Computed values

Calculations on cubic Rh4Si4Sr3 (space group I-43m, No. 217) with r²SCAN yield a density of electronic states at εF of 0.39 per eV per atom.

With r²SCAN, we obtain for CuAl (space group Pm-3m) a density of electronic states at εF of 0.26 per eV per atom.